Simulation summary

amorphous Si3N4, surface groups: 4.3 NH2/nm² + 4.3 NH/nm², H2 adsorbed on a full inhibitor layer of butyltrihydroxysilane (bound by Si(nBu)(OH)3 + NH2* → SiC4H11O3* + NH3; 3.4 per nm²), 1.16 nm² slab cell, gas phase at 10 Pa by transition-state theory on optB88-vdW//r2SCAN+rVV10 (remark: r2SCAN+rVV10 missed its lab check on layers' densities and losses; one patch of a glass that a learned potential made; the slab has a lower form) → lg θeq for molecular adsorption at 250 °C, with no reactions considered -8.4
bare (001) surface of tetragonal β-Mo2N-type W2N, HfCl4 adsorbed on a full inhibitor layer of (dimethylamino)trimethylsilane (bound by SiMe3(NMe2) → SiC5H14N* + ½ H2; 2.0 per nm²), 1.46 nm² slab cell, gas phase at 10 Pa by transition-state theory on r2SCAN+rVV10 (remark: not checked against measurements; its electronic state is in doubt; the slab has a lower form; with estimated vibrations) → lg θeq for molecular adsorption at 250 °C, with no reactions considered 0.0
bare Cu(100) surface, tricarbonyl(trimethylenemethane)ruthenium adsorbed on a full inhibitor layer of aniline (bound by aniline → C6H6N* + ½ H2; 3.9 per nm²), less one molecule per cell,, 1.01 nm² slab cell, gas phase at 10 Pa by transition-state theory on optB88-vdW//r2SCAN+rVV10 (remark: not checked against measurements; with estimated vibrations) → lg θeq for molecular adsorption at 250 °C, with no reactions considered -6.5
methylated amorphous SiO2 (a model of SiOCH), with 2.8 Si-CH3 and 1.4 OH per nm², carrying the product of O-H* + Ru(dmpd)2 → O-Ru(dmpd)* + Hdmpd, H2 adsorbed, 1.45 nm² slab cell, gas phase at 10 Pa by transition-state theory on rev-vdW-DF2//r2SCAN+rVV10 (remark: not checked against measurements; one patch of a glass that a learned potential made; the precursor's own reaction is doubtful; the slab may have a lower form) → lg θeq for molecular adsorption at 250 °C, with no reactions considered -7.0
Si(100)-(2×1), with one H on each dimer atom, carrying the product of Mo(PhEt)2 → Mo(PhEt)* + PhEt (with further changes of bonds), H2 adsorbed, 1.18 nm² slab cell, gas phase at 10 Pa by transition-state theory on r2SCAN+rVV10 (remark: not checked against measurements; the precursor's own reaction is doubtful) → lg θeq for molecular adsorption at 250 °C, with no reactions considered -8.3
Cu2O(100) with 5.6 bridging OH per nm² (a model of copper's native oxide), carrying the product of CoCp(CO)2 → C7H4CoO2* + H* (by C-H scission), H2 adsorbed, 1.43 nm² slab cell, gas phase at 10 Pa by transition-state theory on optB88-vdW//r2SCAN+rVV10 (remark: not checked against measurements; the precursor's own reaction is doubtful) → lg θeq for molecular adsorption at 250 °C, with no reactions considered -7.7
Si0.5Ge0.5(100)-(2×1), with one H on each dimer atom, Si3H8 adsorbed, 1.22 nm² cell, gas at 10 Pa by transition-state theory on HSE06-D3(BJ)//r2SCAN+rVV10 (remark: not checked against measurements; one random arrangement of the alloy) → lg θeq for molecular adsorption at 250 °C, with no reactions considered -6.9
bare TiC(100) slab, tricarbonyl(trimethylenemethane)ruthenium adsorbed on a full inhibitor layer of butanethiol (bound by BuSH → C4H9S* + H*; 2.5 per nm²), less one molecule per cell,, 1.21 nm² slab cell, gas phase at 10 Pa by transition-state theory on optB88-vdW//r2SCAN+rVV10 (remark: not checked against measurements; with estimated vibrations) → lg θeq for molecular adsorption at 250 °C, with no reactions considered -1.8
bare NiAl(110) slab, MoO2Cl2 adsorbed on a full inhibitor layer of butanethiol (bound by BuSH → C4H9S* + ½ H2; 6.5 per nm²), 0.92 nm² slab cell, gas phase at 10 Pa by transition-state theory on optB88-vdW//r2SCAN+rVV10 (remark: not checked against measurements; with estimated vibrations) → lg θeq for molecular adsorption at 400 °C, with no reactions considered -8.2
OH-terminated a-WO3 (4.1 OH/nm²) as a model for tungsten native oxide, MoO2Cl2 adsorbed on a full inhibitor layer of trimethoxy(propyl)silane (bound by Si(nPr)(OMe)3 + H* → SiC5H13O2* + CH4O; 2.0 per nm²), less one molecule per cell,, 1.46 nm² slab cell, gas phase at 10 Pa by transition-state theory on rev-vdW-DF2//r2SCAN+rVV10 (remark: not checked against measurements; one patch of a glass that a learned potential made; with estimated vibrations) → lg θeq for molecular adsorption at 400 °C, with no reactions considered -8.6
amorphous HfO2 with 6.7 F per nm², methoxo(methyl)bis(methylcyclopentadienyl)hafnium adsorbed, 1.19 nm² cell, gas at 10 Pa by transition-state theory on ωB97M-V//r2SCAN+rVV10 (remark: not checked against measurements; one patch of a glass that a learned potential made; the slab has a lower form) → lg θeq for molecular adsorption at 250 °C, with no reactions considered 0.0
4H-SiC(0001), with one OH on each top Si atom, tetrakis(tert-butoxo)hafnium adsorbed, 1.80 nm² cell, gas at 10 Pa by transition-state theory on optB88-vdW//r2SCAN+rVV10 (remark: not checked against measurements; on the hexagonally stacked one of this polytype's two terraces) → lg θeq for molecular adsorption at 250 °C, with no reactions considered -5.7
Mo native oxide, modeled as a-MoO3 with 4.1 OH/nm², H2O adsorbed on a full inhibitor layer of butylphosphonic acid (bound by BuPO3H2 + OH* → PC4H10O3* + H2O; 3.4 per nm²), 1.46 nm² slab cell, gas phase at 10 Pa by transition-state theory on r2SCAN+rVV10 (remark: this method missed its lab check on layers' densities and losses; one patch of a glass that a learned potential made) → lg θeq for molecular adsorption at 250 °C, with no reactions considered -7.3
bare Mo(110) surface, dicarbonyl(cyclopentadienyl)cobalt adsorbed, 1.12 nm² slab cell, gas phase at 10 Pa by transition-state theory on rev-vdW-DF2//r2SCAN+rVV10 (remark: this method missed its lab check on desorption; a structure isn't fully relaxed; the adsorbed molecule has a nearly broken bond) → lg θeq for molecular adsorption at 250 °C, with no reactions considered 0.0
bare TiN(100) slab, tricarbonyl(cycloheptatriene)molybdenum adsorbed on a full inhibitor layer of pyridine (bound by pyridine → C5H4N* + ½ H2; 4.5 per nm²), 1.78 nm² slab cell, gas phase at 10 Pa by transition-state theory on optB88-vdW//r2SCAN+rVV10 (remark: not checked against measurements; its electronic state is in doubt; with estimated vibrations) → lg θeq for molecular adsorption at 250 °C, with no reactions considered -7.8
bare Co(0001) surface, bis(tert-butylimido)bis(dimethylamido)molybdenum adsorbed, 1.47 nm² slab cell, gas phase at 10 Pa by transition-state theory on r2SCAN+rVV10 → lg θeq for molecular adsorption at 250 °C, with no reactions considered 0.0
bare W(110) surface, MoCl5 adsorbed on a full inhibitor layer of acetone (bound by acetone → C3H5O* + ½ H2; 4.7 per nm²), 1.48 nm² slab cell, gas phase at 10 Pa by transition-state theory on optB88-vdW//r2SCAN+rVV10 (remark: not checked against measurements; each molecule is taken to wait as the bound ion; the adsorbed precursor is ionized, so this holds only at about one per cell; with estimated vibrations) → lg θeq for molecular adsorption at 400 °C, with no reactions considered -0.7
hydroxylated hexagonal La2O3(0001) slab with a surface OH concentration of 10.0 nm⁻², MoCl5 adsorbed on a full inhibitor layer of aniline (bound by aniline + OH* → C6H6N* + H2O; 3.3 per nm²), 1.20 nm² slab cell, gas phase at 10 Pa by transition-state theory on rev-vdW-DF2//r2SCAN+rVV10 (remark: not checked against measurements; the adsorbed precursor is ionized, so this holds only at about one per cell; the slab has a lower form; the surface has many forms, and lower ones may exist; with estimated vibrations) → lg θeq for molecular adsorption at 400 °C, with no reactions considered -7.4
pristine amorphous Al2O3, tricarbonyl(2,3-dimethylbutadiene)ruthenium adsorbed, 1.11 nm² slab cell, gas phase at 10 Pa by transition-state theory on optB88-vdW//r2SCAN+rVV10 (remark: not checked against measurements; one patch of a glass that a learned potential made) → lg θeq for molecular adsorption at 250 °C, with no reactions considered -3.6
amorphous Ta2O5 surface bearing 4.7 OH groups per nm², tricarbonyl(trimethylenemethane)ruthenium adsorbed on a full inhibitor layer of butylphosphonic acid (bound by BuPO3H2 + OH* → PC4H10O3* + H2O; 4.7 per nm²), 1.27 nm² slab cell, gas phase at 10 Pa by transition-state theory on ωB97M-V//r2SCAN+rVV10 (remark: not checked against measurements; one patch of a glass that a learned potential made; the slab has a lower form; with estimated vibrations) → lg θeq for molecular adsorption at 250 °C, with no reactions considered -8.4
hydroxylated rutile SnO2(110) with terminal and bridging OH at 4.7 and 4.7 per nm² respectively, RuO4 adsorbed, 1.29 nm² slab cell, gas phase at 10 Pa by transition-state theory on optB88-vdW//r2SCAN+rVV10 (remark: not checked against measurements; sensitive to the slab's thickness) → lg θeq for molecular adsorption at 250 °C, with no reactions considered -7.4
amorphous TiO2 surface bearing 4.1 OH groups per nm², bis(acetylacetonato)dicarbonylruthenium adsorbed, 1.46 nm² slab cell, gas phase at 10 Pa by transition-state theory on ωB97M-V//r2SCAN+rVV10 (remark: not checked against measurements; a lower, reacted state exists; one patch of a glass that a learned potential made) → lg θeq for molecular adsorption at 250 °C, with no reactions considered -3.6
(2×2)-O/Ru(0001) with 1/4 ML of O at hcp sites, MoO2Cl2 adsorbed on a full inhibitor layer of (dimethylamino)trimethylsilane (bound by SiMe3(NMe2) → SiC3H9* + C2H6N*; 1.1 per nm²), 1.76 nm² slab cell, gas phase at 10 Pa by transition-state theory on rev-vdW-DF2//r2SCAN+rVV10 (remark: not checked against measurements; its electronic state is in doubt; the inhibitors move aside, over an unknown barrier; with estimated vibrations) → lg θeq for molecular adsorption at 400 °C, with no reactions considered -4.5
hydroxylated monoclinic ZrO2 (-111) surface, 4.5 bridging OH/nm², with the reaction product of O-H* + MoOCl4 → O-MoOCl3* + HCl, H2 adsorbed, 1.33 nm² slab cell, gas phase at 10 Pa by transition-state theory on optB88-vdW//r2SCAN+rVV10 (remark: not checked against measurements) → lg θeq for molecular adsorption at 250 °C, with no reactions considered -8.1
bare Ir(111) surface, HfCl4 adsorbed on a full inhibitor layer of butanethiol (bound by BuSH → C4H9S* + ½ H2; 5.7 per nm²), 1.59 nm² slab cell, gas phase at 10 Pa by transition-state theory on r2SCAN+rVV10 (remark: not checked against measurements; with estimated vibrations) → lg θeq for molecular adsorption at 250 °C, with no reactions considered -10.6